Calculated properties

thermal ALD of Ru on Ru(10-11) from Ru(dmpd)2, then O3, doses: 10 Pa for 2 s then 100 Pa for 10 s, with 5 s purges, dmpd: 2,4-dimethylpentadienyl / a mean-field microkinetic model on optB88-vdW//rev-vdW-DF2 (worse than guessing on published processes) (remark: this model missed its lab check; the model has no sink for the precursor's carbon, so any that stays limits growth; no sign that the precursor is stable; saturation is unsure, as dense layers rebuild the surface) / highest temperature of the ALD window (scanned from 50 to 400 °C): 400 °C